Simulation summary

gold interstitial in amorphous La$_2$O$_3$ (total cell charge 0, mean over cells of the lowest-energy site) was studied in DFT (r2SCAN) (remark: a learned potential made the glass; charge or spin leaves the guest in some cells), where its QTAIM charge of Au equals -0.22 e and its spin moment of the whole cell (N↑ − N↓) equals 1 Bohr magnetons. Au migration by the interstitial mechanism in TiTaN2 in I41/amd (an ordered alloy) was studied in DFT (r2SCAN), where its QTAIM charge of Au in the ground-state configuration equals -1.04 e, its m_Au, lowest-energy state equals 0 Bohr magnetons, its ΔV$_{rel}$ (ground state) equals 28.8 Å3, its closest Au-Ti contact in the lowest-energy structure equals 2.42 Å, its closest Au-Ta contact in the lowest-energy structure equals 2.49 Å and its closest Au-N contact in the lowest-energy structure equals 2.63 Å.